DFT results

[r2SCAN] TaSiP, (100) film, about 8 Å thick (on the ordered crystal's own axes), with W for the outermost Ta: workfunction = 4.9 eV
[r2SCAN] Co3PdNi (Cmcm), (001) surface, 4.0 Å film: workfunction = 4.8 eV